Task: estimate the r2SCAN+rVV10 result for a surface Al atom (bonded to 4 O, and to Cl of the adsorbate; 3.1 Å below the adsorbate-free surface's top heavy atom) beside reacted HfCl4 (split into Cl3Hf (on F and O) and Cl (on Al)) on amorphous Al₂O₃ bearing 7.2 fluorine atoms per square nanometer (adsorbate coverage of 0.90 per nm²) (remark: one small patch, and a learned potential made the glass; the surface is metastable, as it has a lower form; other products may be lower).
Answer: shortest Al–O bond length 1.79 Å, d_max(Al–O) 1.86 Å and substrate–adsorbate bond distance d(Al–Cl) 2.46 Å